Calculations on Ba2YbBiO6 in R-3 (at 300 K) with DFT (r2SCAN) yield a lattice thermal conductivity (a) of 2.1 W/(m K), a lattice thermal conductivity (b) of 2.1 W/(m K) and a lattice thermal conductivity (c) of 2.3 W/(m K).